Relaxed structures from a DFT study of the reaction OH* + N2H4 → NHNH2* + H2O (surface group's replacement) on hydroxylated hexagonal La2O3(0001), with 10.0 OH per nm²

They can include metastable forms and reference structures, such as a clean host or a free molecule. Learned potentials proposed many of the starting structures, and made any amorphous part.

A slab (H16La36N2O60), relaxed in r2SCAN+rVV10 with the first 45 atoms held:
114
Lattice="11.7859 0 0 -5.893 10.2069 0 0 0 27.5" pbc="T T F"
O 1.963 1.134 6
O 5.891 1.134 6
O 9.82 1.134 6
O -0.001 4.536 6
O 3.927 4.536 6
O 7.856 4.536 6
O -1.966 7.938 6
O 1.963 7.938 6
O 5.891 7.938 6
La -0.001 2.267 6.603
La 3.928 2.267 6.603
La 7.856 2.267 6.603
La -1.965 5.67 6.603
La 1.963 5.67 6.603
La 5.892 5.67 6.603
La -3.93 9.072 6.603
La -0.001 9.072 6.603
La 3.928 9.072 6.603
O 3.926 0 8.106
O 7.855 0 8.106
O 11.784 0 8.106
O 1.962 3.402 8.106
O 5.891 3.402 8.106
O 9.82 3.402 8.106
O -0.002 6.805 8.106
O 3.926 6.805 8.106
O 7.855 6.805 8.106
La 1.96 1.131 9.585
La 5.888 1.131 9.585
La 9.817 1.131 9.585
La -0.005 4.533 9.585
La 3.924 4.533 9.585
La 7.853 4.533 9.585
La -1.969 7.936 9.585
La 1.96 7.936 9.585
La 5.888 7.936 9.585
O -0.004 2.265 10.241
O 3.924 2.265 10.241
O 7.853 2.265 10.241
O -1.968 5.668 10.241
O 1.96 5.668 10.241
O 5.889 5.668 10.241
O -3.933 9.07 10.241
O -0.004 9.07 10.241
O 3.924 9.07 10.241
O 5.885 1.05 12.008
O 1.892 1.163 12.039
O 9.891 1.174 12.046
O 5.882 7.937 11.962
O 3.976 4.559 12.104
O 7.781 4.575 12.086
O -1.922 7.89 12.127
O 1.931 7.901 12.134
O 0.006 4.557 12.233
La 3.914 2.205 12.68
La 7.86 2.222 12.686
La -2.051 5.627 12.737
La 2.047 5.642 12.749
La 5.88 5.782 12.729
La -3.976 9.084 12.744
La -0.002 9.079 12.665
La 3.98 9.105 12.749
La 0 2.252 12.798
O 5.87 2.762 14.231
O 5.96 9.894 14.233
O 2.518 3.162 14.334
O 9.241 3.272 14.302
O -4.056 7.166 14.304
O 4.042 7.219 14.29
O 3.607 0.124 14.423
O 8.129 0.246 14.401
H 5.886 3.64 14.691
O 0.034 8.714 15.01
O 1.709 5.788 15.137
O -1.652 5.893 15.098
O 5.855 5.185 15.242
O -0.051 2.39 15.37
La 1.959 1.302 15.739
La 5.882 7.79 15.729
La 5.947 0.796 15.81
La 9.717 1.389 15.802
La 3.68 4.585 15.841
La 8.092 4.728 15.779
La -2.021 8.049 15.88
La 2.076 7.976 15.899
La -0.028 4.663 16.212
O 4.202 2.291 16.737
O 7.545 2.463 16.721
O 4.196 9.313 16.66
O -4.183 9.426 16.935
O 3.867 6.549 17.269
O -3.879 6.724 17.28
O 0.09 6.916 17.278
O 1.81 3.51 17.417
O -1.97 3.956 17.472
H 3.823 9.277 17.547
O 1.6 9.816 17.537
H -4.098 8.776 17.643
O -1.186 9.676 17.557
H 4.098 2.236 17.692
H 7.698 2.308 17.663
H 0.78 9.624 18.019
H -1.943 10.061 18.007
H -0.049 7.37 18.113
H 9.352 3.572 18.223
H -3.712 6.45 18.187
H 3.833 6.653 18.222
H 2.062 3.536 18.343
N 10.389 1.353 18.536
H -0.907 2.231 18.669
H 8.508 0.701 18.761
H 10.962 0.591 18.891
N 9.103 1.438 19.174
H 9.174 1.28 20.174

A slab (H16La36N2O60), relaxed in r2SCAN+rVV10 with the first 45 atoms held:
114
Lattice="11.7859 0 0 -5.893 10.2069 0 0 0 27.5" pbc="T T F"
O 1.963 1.134 6
O 5.891 1.134 6
O 9.82 1.134 6
O -0.001 4.536 6
O 3.927 4.536 6
O 7.856 4.536 6
O -1.966 7.938 6
O 1.963 7.938 6
O 5.891 7.938 6
La -0.001 2.267 6.603
La 3.928 2.267 6.603
La 7.856 2.267 6.603
La -1.965 5.67 6.603
La 1.963 5.67 6.603
La 5.892 5.67 6.603
La -3.93 9.072 6.603
La -0.001 9.072 6.603
La 3.928 9.072 6.603
O 3.926 0 8.106
O 7.855 0 8.106
O 11.784 0 8.106
O 1.962 3.402 8.106
O 5.891 3.402 8.106
O 9.82 3.402 8.106
O -0.002 6.805 8.106
O 3.926 6.805 8.106
O 7.855 6.805 8.106
La 1.96 1.131 9.585
La 5.888 1.131 9.585
La 9.817 1.131 9.585
La -0.005 4.533 9.585
La 3.924 4.533 9.585
La 7.853 4.533 9.585
La -1.969 7.936 9.585
La 1.96 7.936 9.585
La 5.888 7.936 9.585
O -0.004 2.265 10.241
O 3.924 2.265 10.241
O 7.853 2.265 10.241
O -1.968 5.668 10.241
O 1.96 5.668 10.241
O 5.889 5.668 10.241
O -3.933 9.07 10.241
O -0.004 9.07 10.241
O 3.924 9.07 10.241
O 5.87 1.053 12.013
O 1.892 1.153 12.038
O 9.888 1.189 12.045
O 5.886 7.933 11.963
O 3.971 4.573 12.11
O 7.774 4.57 12.075
O -1.901 7.869 12.113
O 1.946 7.906 12.131
O 0 4.565 12.264
La 3.896 2.222 12.685
La 7.839 2.216 12.689
La 5.888 5.781 12.733
La -3.942 9.059 12.727
La 0.003 9.076 12.665
La 3.984 9.119 12.738
La 0.003 2.256 12.786
La -2.071 5.63 12.751
La 2.048 5.643 12.777
O 5.823 2.781 14.238
O -5.691 9.857 14.245
O 2.435 3.171 14.317
O -4.013 7.105 14.293
O 4.047 7.334 14.313
O 3.649 0.094 14.375
O 8.136 0.267 14.389
O 9.12 3.26 14.366
H 5.875 3.667 14.679
O 0.068 8.663 15
O -1.636 5.824 15.123
O 5.846 5.2 15.243
O 1.779 5.795 15.175
O -0.156 2.348 15.322
La 1.863 1.217 15.621
La 5.907 7.828 15.719
La 5.854 0.769 15.768
La 8.072 4.729 15.821
La 9.575 1.431 15.886
La 3.72 4.542 15.936
La -1.973 7.991 15.908
La 2.13 7.991 15.919
La 0.032 4.602 16.15
O 4.027 2.092 16.699
O 4.426 9.498 16.771
O 7.283 2.563 16.854
O -4.053 9.347 16.857
O 3.913 6.688 17.185
O 0.081 6.852 17.285
O -1.906 3.61 17.374
O 7.967 6.61 17.386
O 1.719 10.006 17.36
H 3.545 2.308 17.507
O 1.866 3.471 17.467
H 4.01 9.336 17.625
O -1.08 9.587 17.568
H 7.506 2.076 17.657
H -4.071 8.948 17.731
H 5.755 3.42 18
H 1.015 9.827 18
H -1.78 10.122 17.953
H 4.114 6.547 18.117
H -0.039 7.349 18.1
H 9.578 3.619 18.285
N 5.1 4.129 18.345
H -3.511 6.673 18.295
H 1.7 3.549 18.411
H 6.291 5.723 18.356
H 4.464 3.688 18.998
N 5.763 5.194 19.05
H 6.453 4.811 19.694

A slab (H16La36N2O60), relaxed in r2SCAN+rVV10 with the first 45 atoms held:
114
Lattice="11.7859 0 0 -5.893 10.2069 0 0 0 27.5" pbc="T T F"
O 1.963 1.134 6
O 5.891 1.134 6
O 9.82 1.134 6
O -0.001 4.536 6
O 3.927 4.536 6
O 7.856 4.536 6
O -1.966 7.938 6
O 1.963 7.938 6
O 5.891 7.938 6
La -0.001 2.267 6.603
La 3.928 2.267 6.603
La 7.856 2.267 6.603
La -1.965 5.67 6.603
La 1.963 5.67 6.603
La 5.892 5.67 6.603
La -3.93 9.072 6.603
La -0.001 9.072 6.603
La 3.928 9.072 6.603
O 3.926 0 8.106
O 7.855 0 8.106
O 11.784 0 8.106
O 1.962 3.402 8.106
O 5.891 3.402 8.106
O 9.82 3.402 8.106
O -0.002 6.805 8.106
O 3.926 6.805 8.106
O 7.855 6.805 8.106
La 1.96 1.131 9.585
La 5.888 1.131 9.585
La 9.817 1.131 9.585
La -0.005 4.533 9.585
La 3.924 4.533 9.585
La 7.853 4.533 9.585
La -1.969 7.936 9.585
La 1.96 7.936 9.585
La 5.888 7.936 9.585
O -0.004 2.265 10.241
O 3.924 2.265 10.241
O 7.853 2.265 10.241
O -1.968 5.668 10.241
O 1.96 5.668 10.241
O 5.889 5.668 10.241
O -3.933 9.07 10.241
O -0.004 9.07 10.241
O 3.924 9.07 10.241
O 5.882 1.051 12.013
O 1.888 1.162 12.04
O 9.887 1.174 12.047
O 5.885 7.934 11.96
O 3.973 4.568 12.105
O 7.779 4.571 12.081
O -1.915 7.883 12.119
O 1.941 7.91 12.134
O 0.003 4.555 12.256
La 3.905 2.212 12.679
La 7.858 2.222 12.694
La -2.06 5.627 12.743
La 2.044 5.647 12.748
La 5.885 5.779 12.729
La -3.964 9.08 12.739
La -0.004 9.076 12.658
La -0.007 2.244 12.81
La 3.992 9.111 12.751
O 5.847 2.783 14.206
O 6.019 9.857 14.226
O 2.489 3.179 14.336
O 9.207 3.273 14.323
O -4.034 7.151 14.303
O 4.057 7.267 14.308
O 3.632 0.146 14.41
O 8.142 0.268 14.456
H 5.886 3.651 14.683
O 0.039 8.69 14.991
O 1.745 5.813 15.131
O -1.648 5.872 15.101
O 5.854 5.199 15.239
O -0.079 2.345 15.362
La 1.948 1.29 15.722
La 5.905 7.824 15.715
La 5.904 0.796 15.775
La 3.692 4.591 15.849
La 8.081 4.741 15.803
La 9.646 1.455 15.905
La -2 8.025 15.89
La 2.092 8.003 15.9
La 0.007 4.638 16.152
O 4.174 2.279 16.719
O 7.433 2.499 16.718
O 4.257 9.404 16.746
O -4.133 9.408 16.911
O 3.892 6.61 17.262
O -3.858 6.714 17.313
O 0.067 6.887 17.261
O 1.848 3.562 17.402
O -1.929 3.794 17.362
O 1.475 9.757 17.508
H -4.073 8.777 17.638
H 4.065 9.119 17.644
O -1.218 9.681 17.556
H 4.071 2.239 17.674
H 7.474 2.456 17.688
H 0.631 9.595 17.963
H -2 10.059 17.967
H 9.622 3.281 18.137
H -0.025 7.297 18.125
H -3.73 6.473 18.235
H 3.847 6.603 18.222
H 8.477 0.448 18.381
H 1.96 3.501 18.353
N 9.118 1.15 18.829
H 9.733 0.647 19.468
N 8.224 2.022 19.556
H 8.775 2.729 20.03
H 7.717 1.509 20.273

A slab (H16La36N2O60), relaxed in r2SCAN+rVV10 with the first 45 atoms held:
114
Lattice="11.7859 0 0 -5.893 10.2069 0 0 0 27.5" pbc="T T F"
O 1.963 1.134 6
O 5.892 1.134 6
O 9.82 1.134 6
O -0.001 4.536 6
O 3.927 4.536 6
O 7.856 4.536 6
O -1.966 7.938 6
O 1.963 7.938 6
O 5.892 7.938 6
La -0.001 2.267 6.603
La 3.928 2.267 6.603
La 7.856 2.267 6.603
La -1.965 5.67 6.603
La 1.963 5.67 6.603
La 5.892 5.67 6.603
La -3.93 9.072 6.603
La -0.001 9.072 6.603
La 3.928 9.072 6.603
O 3.926 0 8.106
O 7.855 0 8.106
O 11.784 0 8.106
O 1.962 3.402 8.106
O 5.891 3.402 8.106
O 9.82 3.402 8.106
O -0.002 6.805 8.106
O 3.926 6.805 8.106
O 7.855 6.805 8.106
La 1.96 1.131 9.585
La 5.888 1.131 9.585
La 9.817 1.131 9.585
La -0.005 4.533 9.585
La 3.924 4.533 9.585
La 7.853 4.533 9.585
La -1.969 7.936 9.585
La 1.96 7.936 9.585
La 5.888 7.936 9.585
O -0.004 2.265 10.241
O 3.924 2.265 10.241
O 7.853 2.265 10.241
O -1.968 5.668 10.241
O 1.96 5.668 10.241
O 5.889 5.668 10.241
O -3.933 9.07 10.241
O -0.004 9.07 10.241
O 3.924 9.07 10.241
O 5.884 1.052 12.013
O 1.891 1.165 12.04
O 9.891 1.17 12.046
O 5.882 7.934 11.96
O 3.971 4.566 12.102
O 7.78 4.567 12.087
O -1.917 7.886 12.116
O 1.936 7.912 12.136
O 0.004 4.554 12.245
La 3.909 2.213 12.679
La 7.865 2.216 12.698
La -2.054 5.629 12.734
La 2.042 5.648 12.749
La 5.882 5.777 12.724
La -3.967 9.082 12.736
La -0.007 9.079 12.66
La -0.006 2.245 12.811
La 3.989 9.108 12.753
O 5.864 2.781 14.217
O 6.016 9.862 14.221
O 2.493 3.18 14.331
O 9.227 3.267 14.319
O -4.039 7.14 14.292
O 4.045 7.248 14.299
O 3.625 0.142 14.408
O 8.137 0.271 14.464
H 5.875 3.654 14.688
O 0.032 8.703 14.997
O 1.72 5.814 15.133
O -1.644 5.882 15.088
O 5.843 5.198 15.237
O -0.065 2.354 15.374
La 1.958 1.292 15.721
La 5.902 7.807 15.706
La 5.916 0.801 15.791
La 3.675 4.603 15.846
La 8.08 4.738 15.761
La 9.674 1.444 15.916
La -2.008 8.03 15.886
La 2.078 8.005 15.901
La -0.011 4.645 16.172
O 4.176 2.289 16.713
O 4.235 9.36 16.699
O 7.456 2.497 16.755
O -4.164 9.408 16.908
O 3.876 6.611 17.275
O -3.862 6.7 17.29
O 0.05 6.897 17.268
O 1.856 3.583 17.413
O -1.941 3.806 17.362
O 1.47 9.769 17.525
H -4.087 8.788 17.642
H 4.061 9.05 17.592
O -1.234 9.683 17.554
H 4.051 2.267 17.667
H 7.542 2.435 17.716
H 0.629 9.596 17.981
H -2.005 10.07 17.976
H 9.358 3.516 18.138
H -0.045 7.323 18.124
H 8.044 6.467 18.215
H 3.817 6.57 18.233
H 8.535 0.441 18.404
H 1.952 3.541 18.367
N 9.344 1.026 18.719
H 9.988 0.419 19.223
N 8.824 2.056 19.579
H 9.611 2.606 19.907
H 8.381 1.658 20.404

A slab (H14La36N2O59), relaxed in r2SCAN+rVV10 with the first 45 atoms held:
111
Lattice="11.7859 0 0 -5.893 10.2069 0 0 0 27.5" pbc="T T F"
O 1.963 1.134 6
O 5.891 1.134 6
O 9.82 1.134 6
O -0.001 4.536 6
O 3.927 4.536 6
O 7.856 4.536 6
O -1.966 7.938 6
O 1.963 7.938 6
O 5.891 7.938 6
La -0.001 2.267 6.603
La 3.928 2.267 6.603
La 7.856 2.267 6.603
La -1.965 5.67 6.603
La 1.963 5.67 6.603
La 5.892 5.67 6.603
La -3.93 9.072 6.603
La -0.001 9.072 6.603
La 3.928 9.072 6.603
O 3.926 0 8.106
O 7.855 0 8.106
O 11.784 0 8.106
O 1.962 3.402 8.106
O 5.891 3.402 8.106
O 9.82 3.402 8.106
O -0.002 6.805 8.106
O 3.926 6.805 8.106
O 7.855 6.805 8.106
La 1.96 1.131 9.585
La 5.888 1.131 9.585
La 9.817 1.131 9.585
La -0.005 4.533 9.585
La 3.924 4.533 9.585
La 7.853 4.533 9.585
La -1.969 7.936 9.585
La 1.96 7.936 9.585
La 5.888 7.936 9.585
O -0.004 2.265 10.241
O 3.924 2.265 10.241
O 7.853 2.265 10.241
O -1.968 5.668 10.241
O 1.96 5.668 10.241
O 5.889 5.668 10.241
O -3.933 9.07 10.241
O -0.004 9.07 10.241
O 3.924 9.07 10.241
O 1.895 1.149 12.031
O 5.878 1.054 12.022
O 9.891 1.191 12.038
O 5.884 7.916 11.96
O 3.966 4.567 12.107
O 7.785 4.581 12.072
O -1.908 7.884 12.125
O 1.929 7.909 12.12
O 0.002 4.556 12.274
La 3.893 2.215 12.68
La 7.86 2.233 12.684
La -2.056 5.633 12.746
La 5.884 5.766 12.723
La -3.971 9.073 12.742
La 0.003 9.079 12.663
La 3.985 9.124 12.738
La 0.012 2.234 12.818
La 2.042 5.654 12.756
O 5.844 2.834 14.176
O 5.994 9.842 14.185
O 2.438 3.16 14.315
O -4.017 7.138 14.321
O 4.001 7.296 14.306
O 3.623 0.113 14.427
O 8.137 0.286 14.374
O 9.195 3.297 14.351
H 5.885 3.691 14.672
O 0.053 8.694 15.03
O 1.735 5.803 15.148
O -1.633 5.893 15.117
O 5.845 5.226 15.244
O -0.102 2.302 15.361
La 5.9 0.83 15.734
La 5.858 7.821 15.697
La 1.945 1.28 15.764
La 8.078 4.781 15.806
La 9.59 1.428 15.879
La 3.682 4.551 15.863
La 2.1 7.993 15.913
La -2.012 8.052 15.877
La 0.001 4.593 16.115
O 4.18 2.298 16.652
O 7.386 2.573 16.698
O -4.14 9.313 16.835
O 4.351 9.443 16.761
O 3.872 6.595 17.233
O 0.055 6.921 17.301
O 1.802 3.526 17.375
O -1.919 3.676 17.39
O -3.794 6.706 17.383
O 1.769 10.002 17.357
H 3.986 1.876 17.521
H -4.095 8.619 17.51
H 7.467 2.355 17.633
H 3.86 9.398 17.59
N -1.181 9.893 17.743
H 1.073 10.015 18.027
H 2.146 3.297 18.242
H 3.932 6.699 18.186
H -2.105 3.645 18.331
H -3.687 6.47 18.308
H 0.105 6.94 18.261
H -0.827 9.101 18.288
N 3.761 0.416 18.564
H -3.004 10.103 18.656
H 4.134 0.571 19.496

A slab (H14La36N2O59), relaxed in r2SCAN+rVV10 with the first 45 atoms held:
111
Lattice="11.7859 0 0 -5.893 10.2069 0 0 0 27.5" pbc="T T F"
O 1.963 1.134 6
O 5.891 1.134 6
O 9.82 1.134 6
O -0.001 4.536 6
O 3.927 4.536 6
O 7.856 4.536 6
O -1.966 7.938 6
O 1.963 7.938 6
O 5.891 7.938 6
La -0.001 2.267 6.603
La 3.928 2.267 6.603
La 7.856 2.267 6.603
La -1.965 5.67 6.603
La 1.963 5.67 6.603
La 5.892 5.67 6.603
La -3.93 9.072 6.603
La -0.001 9.072 6.603
La 3.928 9.072 6.603
O 3.926 0 8.106
O 7.855 0 8.106
O 11.784 0 8.106
O 1.962 3.402 8.106
O 5.891 3.402 8.106
O 9.82 3.402 8.106
O -0.002 6.805 8.106
O 3.926 6.805 8.106
O 7.855 6.805 8.106
La 1.96 1.131 9.585
La 5.888 1.131 9.585
La 9.817 1.131 9.585
La -0.005 4.533 9.585
La 3.924 4.533 9.585
La 7.853 4.533 9.585
La -1.969 7.936 9.585
La 1.96 7.936 9.585
La 5.888 7.936 9.585
O -0.004 2.265 10.241
O 3.924 2.265 10.241
O 7.853 2.265 10.241
O -1.968 5.668 10.241
O 1.96 5.668 10.241
O 5.889 5.668 10.241
O -3.933 9.07 10.241
O -0.004 9.07 10.241
O 3.924 9.07 10.241
O 5.879 1.046 12.005
O 1.897 1.16 12.042
O 9.888 1.186 12.04
O 5.887 7.937 11.961
O 3.977 4.565 12.104
O 7.778 4.573 12.08
O -1.916 7.878 12.126
O 1.937 7.902 12.138
O -0.005 4.562 12.249
La 3.913 2.212 12.679
La 7.847 2.22 12.685
La 2.043 5.635 12.749
La 5.887 5.787 12.737
La -3.964 9.075 12.749
La -0.001 9.074 12.663
La 3.989 9.119 12.741
La 0.001 2.249 12.793
La -2.068 5.629 12.755
O 5.854 2.752 14.223
O 6.019 9.892 14.227
O 2.496 3.181 14.321
O 9.161 3.269 14.342
O -4.057 7.134 14.301
O 4.044 7.292 14.311
O 3.626 0.119 14.437
O 8.156 0.234 14.391
H 5.872 3.629 14.682
O 0.038 8.684 15.002
O 1.734 5.795 15.135
O -1.679 5.859 15.138
O 5.833 5.179 15.234
O -0.106 2.392 15.325
La 1.91 1.298 15.691
La 5.891 7.826 15.745
La 5.897 0.769 15.802
La 9.636 1.423 15.844
La 8.051 4.722 15.82
La 3.677 4.568 15.872
La -2.003 8.017 15.917
La 2.116 7.998 15.851
La -0.008 4.653 16.194
O 4.143 2.251 16.697
O 7.401 2.502 16.742
O -4.12 9.393 16.846
O 4.366 9.46 16.791
O 3.891 6.613 17.223
O 7.907 6.669 17.322
O 0.056 6.909 17.276
O 1.82 3.541 17.398
O -1.915 3.621 17.393
O 1.693 9.92 17.363
H 4.076 2.087 17.642
H 7.54 2.207 17.649
H 3.799 9.419 17.571
H -4.071 8.92 17.681
N -1.269 9.699 17.818
H 0.096 7.451 18.074
H 1.117 9.618 18.091
H -2.155 10.101 18.132
H 3.877 6.767 18.171
H 1.992 3.428 18.335
H 9.62 3.593 18.319
H 7.938 6.554 18.275
N -0.525 9.295 18.997
H -1.046 8.603 19.535
H -0.387 10.083 19.628

A slab (H14La36N2O59), relaxed in r2SCAN+rVV10 with the first 45 atoms held:
111
Lattice="11.7859 0 0 -5.893 10.2069 0 0 0 27.5" pbc="T T F"
O 1.963 1.134 6
O 5.891 1.134 6
O 9.82 1.134 6
O -0.001 4.536 6
O 3.927 4.536 6
O 7.856 4.536 6
O -1.966 7.938 6
O 1.963 7.938 6
O 5.891 7.938 6
La -0.001 2.267 6.603
La 3.928 2.267 6.603
La 7.856 2.267 6.603
La -1.965 5.67 6.603
La 1.963 5.67 6.603
La 5.892 5.67 6.603
La -3.93 9.072 6.603
La -0.001 9.072 6.603
La 3.928 9.072 6.603
O 3.926 0 8.106
O 7.855 0 8.106
O 11.784 0 8.106
O 1.962 3.402 8.106
O 5.891 3.402 8.106
O 9.82 3.402 8.106
O -0.002 6.805 8.106
O 3.926 6.805 8.106
O 7.855 6.805 8.106
La 1.96 1.131 9.585
La 5.888 1.131 9.585
La 9.817 1.131 9.585
La -0.005 4.533 9.585
La 3.924 4.533 9.585
La 7.853 4.533 9.585
La -1.969 7.936 9.585
La 1.96 7.936 9.585
La 5.888 7.936 9.585
O -0.004 2.265 10.241
O 3.924 2.265 10.241
O 7.853 2.265 10.241
O -1.968 5.668 10.241
O 1.96 5.668 10.241
O 5.889 5.668 10.241
O -3.933 9.07 10.241
O -0.004 9.07 10.241
O 3.924 9.07 10.241
O 5.901 1.034 12.017
O 1.891 1.183 12.036
O 9.883 1.171 12.036
O 5.887 7.94 11.956
O 4.008 4.561 12.081
O 7.812 4.579 12.097
O 1.892 7.879 12.12
O -1.953 7.9 12.15
O -0.01 4.562 12.263
La 3.931 2.211 12.681
La 7.874 2.225 12.672
La 2.064 5.63 12.735
La 5.894 5.787 12.732
La -4.011 9.121 12.732
La -0.013 9.063 12.679
La 3.944 9.083 12.731
La 0 2.247 12.804
La -2.048 5.631 12.78
O 5.937 2.762 14.203
O 5.672 9.908 14.217
O 2.622 3.232 14.346
O 9.319 3.229 14.305
O 4.03 7.115 14.268
O -4.057 7.34 14.323
O 8.103 0.14 14.383
O 3.634 0.2 14.405
H 5.932 3.642 14.662
O 1.657 5.839 15.081
O -0.06 8.629 15.068
O 5.972 5.18 15.204
O -1.751 5.858 15.217
O 0.126 2.367 15.353
La 5.954 0.761 15.729
La 9.895 1.285 15.661
La 3.744 4.715 15.775
La 5.828 7.8 15.765
La -2.226 8.068 15.83
La 2.208 1.428 15.911
La 8.114 4.555 15.923
La 2.035 7.983 15.899
La 0.016 4.631 16.16
O 7.684 2.239 16.715
O 4.461 2.515 16.7
O -4.381 9.437 16.711
O 4.148 9.379 16.849
O 7.772 6.606 17.208
O 3.894 6.596 17.256
O -1.781 3.586 17.415
O 1.962 3.623 17.376
O 0.328 6.844 17.477
O 1.432 9.825 17.532
H 7.718 1.759 17.554
H 4.266 2.416 17.638
H -4.045 9.282 17.6
H 3.592 9.436 17.638
N -1.737 10.145 17.632
H -3.821 6.833 18.121
H 0.842 9.361 18.136
H 4.787 0.501 18.211
H 3.931 6.879 18.172
H 9.67 3.314 18.271
H 2.164 3.705 18.311
N -1.906 8.878 18.325
H 0.589 6.67 18.387
H -1.028 8.365 18.453
H -2.347 8.996 19.233

A slab (H14La36N2O59), relaxed in r2SCAN+rVV10 with the first 45 atoms held:
111
Lattice="11.7859 0 0 -5.893 10.2069 0 0 0 27.5" pbc="T T F"
O 1.963 1.134 6
O 5.892 1.134 6
O 9.82 1.134 6
O -0.001 4.536 6
O 3.927 4.536 6
O 7.856 4.536 6
O -1.966 7.938 6
O 1.963 7.938 6
O 5.892 7.938 6
La -0.001 2.267 6.603
La 3.928 2.267 6.603
La 7.856 2.267 6.603
La -1.965 5.67 6.603
La 1.963 5.67 6.603
La 5.892 5.67 6.603
La -3.93 9.072 6.603
La -0.001 9.072 6.603
La 3.928 9.072 6.603
O 3.926 0 8.106
O 7.855 0 8.106
O 11.784 0 8.106
O 1.962 3.402 8.106
O 5.891 3.402 8.106
O 9.82 3.402 8.106
O -0.002 6.805 8.106
O 3.926 6.805 8.106
O 7.855 6.805 8.106
La 1.96 1.131 9.585
La 5.888 1.131 9.585
La 9.817 1.131 9.585
La -0.005 4.533 9.585
La 3.924 4.533 9.585
La 7.853 4.533 9.585
La -1.969 7.936 9.585
La 1.96 7.936 9.585
La 5.888 7.936 9.585
O -0.004 2.265 10.241
O 3.924 2.265 10.241
O 7.853 2.265 10.241
O -1.968 5.668 10.241
O 1.96 5.668 10.241
O 5.889 5.668 10.241
O -3.933 9.07 10.241
O -0.004 9.07 10.241
O 3.924 9.07 10.241
O 5.887 1.027 12.012
O 1.895 1.172 12.023
O 9.881 1.186 12.041
O 5.876 7.939 11.952
O 3.987 4.558 12.102
O 7.792 4.583 12.081
O -1.912 7.88 12.148
O 1.934 7.905 12.133
O -0.009 4.564 12.261
La 3.92 2.201 12.669
La 7.847 2.227 12.685
La 2.051 5.637 12.737
La 5.89 5.788 12.733
La -3.987 9.097 12.715
La 0.006 9.06 12.691
La 3.983 9.119 12.744
La -0.004 2.241 12.795
La -2.058 5.628 12.776
O 5.849 2.743 14.212
O 5.988 9.927 14.19
O 2.517 3.159 14.322
O 9.188 3.282 14.337
O -4.048 7.192 14.288
O 4.059 7.268 14.301
O 3.607 0.095 14.392
O 8.124 0.247 14.386
H 5.909 3.62 14.666
O 1.767 5.767 15.091
O 0.033 8.584 15.086
O 5.879 5.175 15.205
O -1.664 5.901 15.212
O -0.085 2.397 15.335
La 1.929 1.328 15.705
La 5.935 0.733 15.78
La 9.65 1.421 15.832
La 3.723 4.55 15.838
La 5.873 7.812 15.756
La -2.186 8.113 15.792
La 8.079 4.719 15.861
La 2.148 7.949 15.903
La 0.032 4.651 16.179
O 4.19 2.236 16.699
O 7.425 2.491 16.733
O 4.33 9.433 16.774
O -4.207 9.437 16.881
O 3.98 6.567 17.213
O 7.778 6.666 17.262
O 1.852 3.506 17.372
O -1.882 3.621 17.394
O 1.762 9.925 17.394
H 3.75 9.447 17.549
H 7.545 2.213 17.647
O 0.725 6.671 17.594
H 4.211 2.159 17.659
N -1.202 9.808 17.679
H -4.154 9.029 17.75
H 3.808 0.059 17.896
H -3.651 6.852 18.134
H -0.479 7.948 18.135
H 1.084 9.872 18.081
H 4.036 6.743 18.155
N -1.369 8.466 18.236
H 2.076 3.365 18.294
H 9.676 3.571 18.326
H 1.25 6.413 18.358
H -1.558 8.514 19.233

A slab (H14La36N2O59), relaxed in r2SCAN+rVV10 with the first 45 atoms held:
111
Lattice="11.7859 0 0 -5.893 10.2069 0 0 0 27.5" pbc="T T F"
O 1.963 1.134 6
O 5.892 1.134 6
O 9.82 1.134 6
O -0.001 4.536 6
O 3.927 4.536 6
O 7.856 4.536 6
O -1.966 7.938 6
O 1.963 7.938 6
O 5.892 7.938 6
La -0.001 2.267 6.603
La 3.928 2.267 6.603
La 7.856 2.267 6.603
La -1.965 5.67 6.603
La 1.963 5.67 6.603
La 5.892 5.67 6.603
La -3.93 9.072 6.603
La -0.001 9.072 6.603
La 3.928 9.072 6.603
O 3.926 0 8.106
O 7.855 0 8.106
O 11.784 0 8.106
O 1.962 3.402 8.106
O 5.891 3.402 8.106
O 9.82 3.402 8.106
O -0.002 6.805 8.106
O 3.926 6.805 8.106
O 7.855 6.805 8.106
La 1.96 1.131 9.585
La 5.888 1.131 9.585
La 9.817 1.131 9.585
La -0.005 4.533 9.585
La 3.924 4.533 9.585
La 7.853 4.533 9.585
La -1.969 7.936 9.585
La 1.96 7.936 9.585
La 5.888 7.936 9.585
O -0.004 2.265 10.241
O 3.924 2.265 10.241
O 7.853 2.265 10.241
O -1.968 5.668 10.241
O 1.96 5.668 10.241
O 5.889 5.668 10.241
O -3.933 9.07 10.241
O -0.004 9.07 10.241
O 3.924 9.07 10.241
O 5.889 1.043 12.011
O 1.894 1.161 12.042
O 9.883 1.177 12.045
O 5.892 7.93 11.956
O 3.988 4.567 12.086
O 7.794 4.575 12.085
O -1.935 7.893 12.118
O 1.92 7.897 12.138
O -0.012 4.57 12.266
La 3.917 2.216 12.676
La 7.855 2.224 12.675
La 2.053 5.633 12.748
La 5.889 5.781 12.735
La -0.012 9.069 12.667
La 3.984 9.1 12.734
La 0.003 2.249 12.784
La -2.067 5.649 12.767
La -3.979 9.084 12.763
O 5.892 2.778 14.194
O 5.893 9.856 14.216
O 2.52 3.229 14.31
O 9.215 3.258 14.334
O -4.062 7.184 14.314
O 4.037 7.22 14.287
O 3.633 0.208 14.414
O 8.13 0.188 14.407
H 5.882 3.644 14.676
O -0.029 8.665 15.016
O 1.691 5.833 15.123
O 5.87 5.181 15.248
O -1.717 5.866 15.17
O -0.024 2.362 15.297
La 5.873 7.819 15.733
La 5.867 0.785 15.759
La 2.024 1.373 15.752
La 9.725 1.383 15.765
La 8.063 4.671 15.85
La 2.09 8.017 15.835
La 3.687 4.631 15.856
La -2.019 8.003 16.017
La -0.005 4.623 16.138
O 4.207 2.377 16.693
O 7.509 2.363 16.714
O -4.249 9.408 16.839
O 4.217 9.423 16.804
O 3.862 6.624 17.237
O 7.886 6.639 17.317
O 0.009 6.894 17.306
O -1.877 3.586 17.374
O 1.802 3.562 17.372
O 1.389 9.712 17.481
H 4.363 2.078 17.615
H 7.579 2.171 17.655
H -4.213 9.001 17.711
H 3.787 9.319 17.661
H -2.483 10.079 17.712
H 0.688 9.135 17.821
N -1.496 9.827 17.752
H 2.194 3.385 18.231
H 3.838 6.763 18.187
H 9.733 3.497 18.313
H 7.908 6.594 18.276
H -0.045 7.043 18.254
N 4.927 0.6 18.715
H 5.93 0.424 18.759
H 4.575 0.371 19.643
